DFT results

r2SCAN meta-GGA predicts that monoclinic Ir$_{13}$O$_{28}$ (P2/m, #10) (remark: the magnetic order is undecided) has a magnetic moment of 0.00 μB/atom.